Simulation summary

r2SCAN meta-GGA gives BaLaThTe<sub>3</sub> (P3m1) (wavelength: 633, thickness: 10) a minimum plasma energy over polarizations of 2.40 eV, a ratio of the two largest principal plasma energies (smaller/larger) of 1, a spectral reflectance at 633 nm of 24 %, a plasmonic figure of merit −ε′/ε″ at 633 nm of 0.00, a L* colour parameter of 53 and a color coordinate a* of 2.
r2SCAN meta-GGA gives Mg<sub>2</sub>HfZr<sub>3</sub>N<sub>6</sub> (P-1) a minimum plasma energy over polarizations of 4.04 eV, a ratio of the two largest principal plasma energies (smaller/larger) of 0.95, a solar absorptance of a flat surface of 47 %, a visible light transmittance of a film 200 nm thick of 7 %, a plasmonic figure of merit −ε′/ε″ at 555 nm of 0.00 and a spectral reflectance at 555 nm of 10 %.